Simulation summary

| compound | space group | case | method | result |
|---|---|---|---|---|
| InP | F-43m | ordered alloy formed by replacing 1 out of every 8 P atoms with N, neutral In8P7N cell of symmetry F-43m, in tension along [111], other stresses relaxed | DFT (PBEsol) | σ_true (tension, ε = 1%) 1.07 GPa; σ_true (tension, ε = 2.5%) 2.69 GPa; σ_true (tension, ε = 5%) 5.29 GPa; σ_true (tension, ε = 7.5%) 7.72 GPa; σ_true (tension, ε = 8.8%) 8.81 GPa; σ_true (tension, ε = 10%) 9.78 GPa |
| Mo | Im-3m | ordered alloy formed by replacing 1 out of every 16 Mo atoms with Ir, neutral Mo15Ir cell of symmetry Pm-3m, in tension along [100], other stresses relaxed | DFT (PBEsol) | σ_true (tension, ε = 1%) 3.50 GPa; σ_true (tension, ε = 2.5%) 8.34 GPa; σ_true (tension, ε = 5%) 15.3 GPa; σ_true (tension, ε = 7.5%) 20.2 GPa; σ_true (tension, ε = 10%) 23.0 GPa; σ_true (tension, ε = 11.2%) 23.5 GPa |